Calculated properties

At the PW91 level, hawleyite (CdS) shows a theoretical minimum direct band gap of 1.014 eV. Experimentally, CdS (F-43m) has a band gap of 2.5 eV (cubic, 298 K).
At the revPBE level, a neutral Si vacancy defect (site 2 of 5) in SnSi5Ge6 (Pm) (24-atom cell, from the pure elements) (remark: doubtful: it includes the strain energy of another functional's geometry) shows an E_form of 1.82 eV.
According to PET-OMat-S (machine-learned potential), Cd-site In in CdGa2GeN4 (I-4) (under +1.5% of biaxial strain in the (001) plane, 1 in 4) has a ΔE_sub of -0.31 eV.
At the MACE-MPA-0 (machine-learned potential) level, S-site Cl (site 2 of 3) in α-Al2S3 (P6_1) (1 in 18) shows a ΔE_sub of -0.20 eV.
At the r2SCAN+rVV10 level, a sheet of alpha-SnSe (Pnma) (1 layer) shows an energy of cleavage of 0.50 J/m2.
At the PET-MAD-S 1.6+D3(BJ) (machine-learned potential) level, γ-LiAlO2(001) surface (4.7 Å film) shows an E_surf of 2.03 J/m2.
According to PBE0@PBE, a sheet of SbAsI6 (R3) (2 layers) (remark: doubtful) has an E_vac − E_VBM of 6.76 eV.
At the DFT (LDA) level, Hf2ZrTi2N5(010) surface (Imm2) (8.8 Å film) (remark: doubtful: it includes the strain energy of another functional's geometry) shows an E_surf of 1.88 J/m2.
At the PET-OMAD-S (machine-learned potential) level, W4As4IBr3 (Pm) (remark: doubtful: it includes the strain energy of another functional's geometry) shows an enthalpy of mixing ΔH_mix from the Pm end members WAsI and WAsBr of 5.128 meV/atom.
At the DFT-r2SCAN level, a (001) film of CoAl (about 12 Å thick (on the ordered crystal's own axes), with Ag for the outermost Al) shows a theoretical electronic band gap of 0.00 eV.
According to HSE06@PBE, a (11-20) film of LiInS2 (about 8 Å thick (on the ordered crystal's own axes), with O for the outermost S) has an E_vac − E_VBM of 6.50 eV.
According to DFT-r2SCAN, WGe2(001) surface (I4/mmm) (4.1 Å film) has an electronic DOS in a window of about ±0.2 eV centered on the Fermi energy of 1.069 states/eV per atom.
At the r2SCAN+D3(BJ) level, a sheet of MgSn2O3 (Cmme) (2 layers) shows an E_vac − E_VBM of 4.27 eV.
According to DFT-PBE, KAgAlF5 (Pmmm) has a ΔEf of -2.69 eV atom⁻¹.
According to DFT-HSE06, ordered Hf0.5Zr0.5O2 (I4_1/a) has a theoretical electronic band gap of 5.93 eV.
According to HSE06@PBE, a (110) film of InP (about 8 Å thick, with As for the outermost P) has an electron affinity χ of 3.66 eV.